## ScZrTiIn (space group P4/nmm)
r2SCAN results
electrons per atom (filled shells, In 5s): 1.2
band centre from the Fermi level (filled shells, In 5s): -6.18 eV
electrons per atom (filled shells, In 5p): 2.7
band centre from the Fermi level (filled shells, In 5p): -2.31 eV

## Mn3PdO8 (space group R-3m)
r2SCAN+U+rVV10 results
electrons per atom (filled shells, Mn 3d): 4.8
band centre from the valence band top (filled shells, Mn 3d): -4.00 eV
electrons per atom (filled shells, Pd 4d): 7.8
band centre from the valence band top (filled shells, Pd 4d): -3.71 eV
electrons per atom (filled shells, O 2p): 4.8
band centre from the valence band top (filled shells, O 2p): -3.07 eV

## IrAu2Zn8 (space group Immm)
r2SCAN results
electrons per atom (filled shells, Ir 5d): 8.6
band centre from the Fermi level (filled shells, Ir 5d): -2.74 eV
electrons per atom (filled shells, Au 5d): 9.8
band centre from the Fermi level (filled shells, Au 5d): -5.34 eV
electrons per atom (filled shells, Zn 3d): 10
band centre from the Fermi level (filled shells, Zn 3d): -7.69 eV

## C10H4Br2N4S4 (space group P21/c)
r2SCAN+rVV10 results
electrons per atom (filled shells, C 2p): 2.6
band centre from the valence band top (filled shells, C 2p): -5.41 eV
electrons per atom (filled shells, H 1s): 0.7
band centre from the valence band top (filled shells, H 1s): -6.73 eV
electrons per atom (filled shells, N 2p): 3.4
band centre from the valence band top (filled shells, N 2p): -4.07 eV

## RbSrMnI5 (space group C2/c)
r2SCAN+U+rVV10 results
electrons per atom (filled shells, Rb 4p): 6.0
band centre from the valence band top (filled shells, Rb 4p): -9.85 eV
electrons per atom (filled shells, Mn 3d): 5.3
band centre from the valence band top (filled shells, Mn 3d): -3.47 eV
electrons per atom (filled shells, I 5p): 5.7
band centre from the valence band top (filled shells, I 5p): -1.10 eV

## CrRh6Ga5 (space group Cmmm)
r2SCAN results
electrons per atom (filled shells, Cr 3d): 4.9
band centre from the Fermi level (filled shells, Cr 3d): -1.94 eV
electrons per atom (filled shells, Rh 4d): 8.4
band centre from the Fermi level (filled shells, Rh 4d): -3.04 eV
electrons per atom (filled shells, Ga 4s): 1.0
band centre from the Fermi level (filled shells, Ga 4s): -7.99 eV

## Sc6CoPt5 (space group Cmmm)
r2SCAN results
electrons per atom (filled shells, Sc 3d): 1.8
band centre from the Fermi level (filled shells, Sc 3d): -2.86 eV
electrons per atom (filled shells, Co 3d): 7.8
band centre from the Fermi level (filled shells, Co 3d): -2.20 eV
electrons per atom (filled shells, Pt 5d): 9.0
band centre from the Fermi level (filled shells, Pt 5d): -3.90 eV

## EuAu5Ga (space group I-4m2)
r2SCAN results
electrons per atom (filled shells, Eu 5d): 1.9
band centre from the Fermi level (filled shells, Eu 5d): -3.65 eV
electrons per atom (filled shells, Eu 4f): 6.8
band centre from the Fermi level (filled shells, Eu 4f): -0.28 eV
electrons per atom (filled shells, Au 5d): 9.7
band centre from the Fermi level (filled shells, Au 5d): -4.64 eV

## NaCdMnCl5 (space group C2/c)
r2SCAN+U+rVV10 results
electrons per atom (filled shells, Cd 4d): 10
band centre from the valence band top (filled shells, Cd 4d): -6.74 eV
electrons per atom (filled shells, Mn 3d): 5.2
band centre from the valence band top (filled shells, Mn 3d): -2.29 eV
electrons per atom (filled shells, Cl 3p): 5.7
band centre from the valence band top (filled shells, Cl 3p): -1.77 eV

## CaAg4Al8Si (space group P4mm)
r2SCAN results
electrons per atom (filled shells, Ag 4d): 9.7
band centre from the Fermi level (filled shells, Ag 4d): -6.36 eV
electrons per atom (filled shells, Al 3p): 2.3
band centre from the Fermi level (filled shells, Al 3p): -3.53 eV
electrons per atom (filled shells, Si 3p): 3.4
band centre from the Fermi level (filled shells, Si 3p): -3.36 eV

## KSb2O4(PO4) (space group C2/c)
r2SCAN results
electrons per atom (filled shells, K 3p): 6.0
band centre from the valence band top (filled shells, K 3p): -10.87 eV
electrons per atom (filled shells, Sb 5s): 0.7
band centre from the valence band top (filled shells, Sb 5s): -8.22 eV
electrons per atom (filled shells, Sb 5p): 1.1
band centre from the valence band top (filled shells, Sb 5p): -4.90 eV

## Mg2Pd3Cu2 (space group C2/m)
r2SCAN results
electrons per atom (filled shells, Pd 4d): 9.6
band centre from the Fermi level (filled shells, Pd 4d): -3.01 eV
electrons per atom (filled shells, Cu 3d): 9.8
band centre from the Fermi level (filled shells, Cu 3d): -2.66 eV